Calculated properties

Q: What does r²SCAN+rVV10 give for substitutional manganese on the aluminum site (6-fold site) in sillimanite (Al2O5Si) (1 in 8)?
A: The total spin moment per cell is 4 μ_B and the maximum atom-resolved spin moment is 3.442 μ_B.